At the r2SCAN + spin-orbit coupling + Boltzmann transport with a constant relaxation time level, BaPdSi (P213, no. 198) (r2SCAN structure) (remark: the same calculation in r2SCAN missed its lab check on Hall coefficients for a constant mean free path) shows an ordinary low-field Hall coefficient R_H at 295 K (negative for electrons) of 12.4 ×10⁻¹⁰ m³/C.

At the r2SCAN level, interstitial Ru in amorphous Ru50Zr50 (relaxed from the largest voids, mean over sites) (remark: a learned potential made the glass) shows a Ru Bader charge at the local minimum of -1.38 e, a Bader volume of Ru at rest of 21.6 Å^3, an atomic magnetic moment of Ru at a local energy minimum of 0.0 Bohr magnetons and a shortest interatomic distance from Ru after relaxation of 2.53 Å.

At the harmonic transition-state theory on optB88-vdW//rev-vdW-DF2 level, the reaction RhCl(PF3)2* → RhCl(PF3)* + PF3* on Rh(111) precovered with 6.4 Cl per nm² (1.57 nm² cell) (remark: the same calculation in rev-vdW-DF2 missed its lab check on clean surfaces' barriers; the saddle has no imaginary mode on a rigid slab; the saddle is mainly another motion than the bond's breaking; may be too fast, as any rise to the separated fragments isn't counted) shows a log10 of the forward rate constant in s⁻¹ at 200 °C of 0.5, a log10 of the forward rate constant in s⁻¹ at 300 °C of 2.7 and a log10 of the forward rate constant in s⁻¹ at 400 °C of 4.3.

At the harmonic transition-state theory on r2SCAN+rVV10//rev-vdW-DF2 level, hydrogen loss from adsorbed CHCHCHCHCH (CHCHCHCHCH* → CHCHCHCCH* + H*) on the Ni/Si-terminated NiSi(010) slab with bulk axes b < a < c (remark: the same calculation in rev-vdW-DF2 missed its lab check on barriers) shows a log10 of the reverse rate constant in s⁻¹ at 300 °C, per site at unit coverages of 1.6.

According to DD-PBE0, N occupying the oxygen site in a-In2O3 (at an O site originally bonded to In at 2.09 Å, In at 2.14 Å, In at 2.17 Å) (remark: a learned potential made the glass; not checked against measurements, and a related check on crystals missed; a single hole may be bound too weakly; one site in one model) has an effective correlation energy U of -0.21 eV.

According to r2SCAN, an O atom (bonded to 2 In and 1 Ga; 2.83 Å from the defect) at an O vacancy (charge 0; the missing O was bonded to 1 In, 1 Ga and 2 Zn; nearest metals In at 1.4 Å, Zn at 1.8 Å, Zn at 2.6 Å, Ga at 3.0 Å and Ga at 3.6 Å) in amorphous InGaZnO_x (In/Ga/Zn molar ratio 3/1/2) (remark: not checked against measurements; a learned potential made the glass; with the core hole its sign may differ) has an initial-state O 1s core-level binding energy shift relative to the O average in the defect-free film of -0.35 eV and an initial-state O 1s core-level binding energy shift relative to the same atom in the defect-free structure of 0.03 eV.

According to B2GP-PLYP-D3(BJ)//ωB97X-D3(BJ), the gas-phase ion-pair formation e⁻ + MoO2(NEtMe) → MoO(NEtMe)⁺ + O⁻ + e⁻ (remark: not checked against measurements) has a thermochemical threshold at 0 K of 12.48 eV.

At the r2SCAN-D4//ωB97X-D3(BJ) level, the gas-phase dissociative electron attachment e⁻ + GaMe3(C2H4) → GaMe2(C2H4) + CH3⁻ (remark: not checked against measurements) shows a thermochemical threshold at 0 K of 2.50 eV.

According to scalar-relativistic CCSD(T), an isolated neutral Ca–Sb atom pair (lowest electronic state found, head-on collision, by centre-of-mass energy) (remark: not checked against measurements) has a distance of closest approach at 1000 eV of 0.606 Å and a distance of closest approach at 3000 eV of 0.413 Å.

According to rev-vdW-DF2, HfHN* → HfN* + H* on the Hf/N-terminated HfN(100) surface (remark: the program warned about an electronic state) has a d(Hf–H) at the transition state for the bond being cleaved of 3.50 Å, an absolute value of the transition-state imaginary frequency, frozen slab of 238 cm⁻¹, a total net Bader charge of the adsorbed species in the TS geometry of -0.97 e and a zero-point vibrational energy correction to the forward reaction barrier of -0.05 eV.

According to r2SCAN-D4//ωB97X-D3(BJ), the gas-phase dissociative ionization e⁻ + ZnCl(iPr-amd) → Zn(iPr-amd)⁺ + Cl + 2 e⁻ (iPr-amd: N,N'-diisopropylacetamidinato) (remark: not checked against measurements) has a thermochemical threshold at 0 K of 11.11 eV.

At the RPBE level, one Mo adatom on the Co(0001) surface biaxially compressed by 3% (remark: not checked against measurements) shows an activation energy for adatom hopping along the easiest direction of 0.269 eV.

According to LAK ΔSCF on r2SCAN geometries, an O atom (bonded to 3 Mo at 2.00 to 2.10 Å; 1.2 Å outside the electrode's outer plane) in a stack of sandwich of non-crystalline SiO2 between molybdenum (110) slabs enriched in oxygen by 1.8 atoms per nm² (remark: atoms' shifts narrowly missed their lab check; one small model of the interface; the stack has a lower, rebuilt form; the oxide's binding energies are probably too high) has an O 1s CEBE (zero at E_F, scale calibrated to one measured line) of 530.04 eV.

At the r2SCAN+rVV10 level, w-AlN:Gd with Gd at 16.7% of cation sites ((0001) film at +2% biaxial strain, one quasi-random Al40Gd8N48 cell, single domain) (remark: not checked against measurements) shows a C11 of 289 GPa, a C12 of 116 GPa, a C13 of 109 GPa, a C33 of 269 GPa and a C44 of 101 GPa.

According to a collision-limit estimate on ωB97M-V//PBE0-D3(BJ), the gas-phase reaction Sn(EtCp)2 → Sn(EtCp) + EtCp (remark: not checked against measurements) has a log10 of the upper-bound first-order rate constant (s⁻¹) in the high-pressure limit at 200 °C of -8.2, a log10 of the upper-bound first-order rate constant (s⁻¹) in the high-pressure limit at 300 °C of -3.2 and a log10 of the upper-bound first-order rate constant (s⁻¹) in the high-pressure limit at 400 °C of 0.4.

According to ωB97M-V without VV10//ωB97X-D3(BJ), gaseous TiBr2 (name: titanium dibromide) (remark: not checked against measurements) has an isotropic static electronic polarizability of 12.0 Å^3.